| formula | space group | system | functional | remark | result |
|---|---|---|---|---|---|
| gas-phase DEA channel SnH₂(NH₃) + e⁻ → SnH(NH₃)⁻ (as loosely bound fragments) + H | - | - | ωB97M-V//ωB97X-D3(BJ) | not checked against measurements | thermochemical threshold at 0 K 2.10 eV |
| beta-trisilicon tetranitride | - | Oᵢ–C_Si pair, charge -1, spin 1/2, about C1 symmetry, nucleus: N with 3 Si at 1.72 to 1.76 Å, 2.92 Å from the atom with the most spin | HSE06 | this charge is never the stable one | a_iso(¹⁴N) 3.17 MHz; ¹⁴N anisotropic hyperfine constant b (A∥ = a + 2b) 2.85 MHz; ¹⁴N NQCC -1.85 MHz; asymmetry parameter η 0.13; atomic spin population (Voronoi partitioning) 0.047 electrons; spin-up minus spin-down s occupation in the atom's PAW sphere 0.002 electrons |
| the reaction IrF6* + AlI2* → IrF5* + AlFI2* on Al/Ir-terminated IrAl(110) | - | - | rev-vdW-DF2 | this method puts whole depositions too far uphill; the surface itself rearranges | surface reaction energy ΔE, each adsorbate in its own cell -3.46 eV |
| H-terminated Si(001)-(2×1) under −3.0% biaxial strain | - | reaction Si3H8(g) + H* → SiH3* + Si2H6(g) (exchange with a surface group; the molecule's Si atom gives one of its own H atoms to the leaving group, and takes the surface's) at a surface Si atom, 2.22 nm² cell | transition-state theory on ωB97M-V//r2SCAN+rVV10 | not checked against measurements; a higher saddle may lie on the way; a lower path may exist | log10 of the rate in s⁻¹ per unoccupied site for gas-phase reactant at 1 Torr crossing the barrier at 400 °C -9.8; log10 of the rate in s⁻¹ per unoccupied site for gas-phase reactant at 1 Torr crossing the barrier at 600 °C -7.1; log10 of the rate in s⁻¹ per unoccupied site for gas-phase reactant at 1 Torr crossing the barrier at 800 °C -5.4; log10 of the rate in s⁻¹ per unoccupied site for gas-phase reactant at 1 Torr crossing the barrier at 1000 °C -4.2; log10 of the rate constant in s⁻¹ from the adsorbed state at 400 °C -1.7; log10 of the rate constant in s⁻¹ from the adsorbed state at 600 °C 1.7 |
| free-standing (111) slab of monoclinic (P21/c) Hf₀.₅Zr₀.₅O₂ with 5 cation layers | - | Hf and Zr in alternate planes, with 1 HCl taken up on each face per 49 Å² cell | PBEsol on r2SCAN+rVV10 geometries | not checked against measurements; sensitive to the arrangement of H | magnitude of the vacuum potential step across the slab 0.03 eV |
| the reaction CH2C* → CH2* + C* on Al-terminated θ-CuAl2(001) | - | - | r2SCAN+rVV10//rev-vdW-DF2 | the same calculation in rev-vdW-DF2 missed its lab check | transition-state energy relative to the adsorbed reactant 1.90 eV |
| cubic ceric oxide | - | point defect Znᵢ | DD-RSH-CAM | a lower state may be missing; a further charge may be stable; this method missed its lab check | upper limit of the stable charge-state range 2 e; lowest stable defect charge state 0.00 e |
| dipalladium silicide | P-62m | unsupported nanowire of diameter 0.45 nm with its axis along [0001], made, 4 atoms per repeat, as Pd2Si2 | r2SCAN | this method missed its lab check on elements' work functions; partly reconstructed from the ideal cut; counted from a Fermi level inside its gap | work function 4.10 eV |
| reaction WO(CH₃)F₃* + H* → WOF₃* + CH₄* on the W(110) surface | - | - | rev-vdW-DF2 | this method puts whole depositions too far uphill | surface reaction energy ΔE, each adsorbate in its own cell -0.20 eV |
| gas-phase reaction Pt(acac)2 → Pt(acac) + acac | - | acac: acetylacetonate | a collision-limit estimate on ωB97M-V//PBE0-D3(BJ) with Lindemann falloff | not checked against measurements | log10 of the upper limit to the rate constant in s⁻¹ at 300 °C in 100 Pa of N₂ -18.6 |
| reaction OCHNCHO* + O* → OCHNCO* + OH* on the Cu(111) surface | - | - | rev-vdW-DF2 | - | breaking C-H bond distance at the TS 1.46 Å; forming H-O bond distance at the TS 1.19 Å; rigid-slab imaginary frequency at the first-order saddle point, given as a positive number 1354 cm-1; net Bader charge of the adsorbate at the transition state -1.57 e; change in forward activation energy on including zero-point energy -0.19 eV |
| amorphous Al₂O₃ with 7.2 OH/nm² | - | reaction [C6H6N]* + WF6 → F* + [C6H6N]WF5 at a full inhibitor layer of aniline (bound by aniline + OH* → C6H6N* + H2O; 4.5 per nm²), 1.11 nm² cell | optB88-vdW//r2SCAN+rVV10 | not checked against measurements; from a constrained structure, not a true saddle; one patch of a glass that a learned potential made; the slab has a lower form; the top may be a constrained point on the way into the layer | transition-state level, with the zero of energy at the separated reactants 1.26 eV; activation energy from the adsorbed state 1.68 eV |